Computed values

- methylated amorphous SiO2 (a model of SiOCH), with 2.8 Si-CH3 and 1.4 OH per nm², reaction PhSH → SPh* + H* (by S-H scission, opening one of the surface's Si-O bonds; PhSH = benzenethiol), 1.45 nm² cell: optB88-vdW//r2SCAN+rVV10 (remark: not checked against measurements; one patch of a glass that a learned potential made; the slab may have a lower form) ΔE_r for forming the adsorbed products from the non-interacting reactants -1.29 eV